When InPdTb in P6̄2m, #189 is calculated with DFT (r2SCAN), the interband ε2 (0.5 eV) is 34, the interband ε2 (0.75 eV) is 27, the interband ε2 (1 eV) is 27, the interband ε2 (1.25 eV) is 29, the interband ε2 (1.5 eV) is 18 and the interband ε2 (2 eV) is 15.

We ran DFT (r2SCAN) on GaFe₁₄V in Cmmm, #65 and found that its log moment slope with log volume is 0.69 and its hydrostatic bulk modulus is 166 GPa.

When RbZnNpTe3 in Cmcm is calculated with r2SCAN+rVV10, the mean electron effective mass is 0.42 m_e.

When LaFe2AsN in Cmcm is calculated with DFT (r2SCAN), the states at the Fermi level is 0.31 per eV per atom.

We ran DFT (r2SCAN) on ZrWAl in R-3m and found that its states at the Fermi level is 0.49 per eV per atom.

We ran r2SCAN+rVV10 on ZrAu₂Rb₂Se₄ in C222, #21 and found that its hole mass (along a) is 0.52 m_e, its hole mass (along c) is 0.58 m_e and its hole mass (along b) is 4.0 m_e.

When Sn₂Cd₂Sb₃As in C2, #5 is calculated with r2SCAN+rVV10, the elastic constant (C11) is 75.0 GPa, the elastic constant (C12) is 38.4 GPa, the elastic constant (C13) is 28.7 GPa, the elastic constant (C22) is 66.5 GPa, the elastic constant (C23) is 38.8 GPa and the elastic constant (C33) is 75.0 GPa.

We ran r2SCAN+U+rVV10 on Fe₂SrNaCl₈ in C2/m, #12 and found that its formation energy is -1.62 eV/atom.

When Sr₂CaB₂O₆ in R3̄m, #166 is calculated with DFT (r2SCAN), the nearest neighbours (B–O) is 1.38 Å, the nearest neighbours (Ca–O) is 2.29 Å and the nearest neighbours (Sr–O) is 2.70 Å.

We ran DFT (r2SCAN) on Zn₂PtLa in Cmcm, #63 and found that its plasma frequency is 3.74 eV, its rms Fermi velocity is 4.95 ×10⁵ m/s, its resistivity times mean free path is 18.5 ×10⁻¹⁶ Ω m², its lowest plasma frequency is 2.92 eV, its highest plasma frequency is 4.61 eV and its resistivity times mean free path along best axis is 12.9 ×10⁻¹⁶ Ω m².

When lithium peroxide in Pnma, #62 is calculated with r2SCAN shifted to the HSE06 gap, the refractive index at long wavelengths is 1.63, the electronic permittivity is 2.65, the refractive index at 589 nm is 1.64, the birefringence at long wavelengths is 0.347, the birefringence at 589 nm is 0.363 and the Abbe number is 64.

When SrRa₂N₂ in P3̄m1, #164 is calculated with r2SCAN+rVV10, the colour CIELAB (L*) is 59, the colour CIELAB (a*) is 17, the colour CIELAB (b*) is -7 and the colour CIELAB (C*) is 18.

We ran DFT (r2SCAN) on ZnAu₂Mg in Fm3̄m, #225 and found that its states at the Fermi level per eV per atom of its element (Au 5d) is 0.047 and its states at the Fermi level per eV per atom of its element (Zn 3d) is 0.004.

When FrFeC₂O₆ in R3̄, #148 is calculated with r2SCAN+U, the mean electron effective mass is 7.40 m_e.

We ran r2SCAN shifted to the HSE06 gap on RbY2Cu3S5 in Cmcm and found that its refractive index at long wavelengths is 2.56, its electronic permittivity is 6.54, its refractive index at 589 nm is 2.79, its birefringence at long wavelengths is 0.083, its birefringence at 589 nm is 0.133 and its onset of direct absorption at 1 per μm is 2.76 eV.

We ran r2SCAN with spin–orbit coupling on NaSbCl₂F₄ in P4₂/m, #84 and found that its r2SCAN gap with the coupling is 4.12 eV.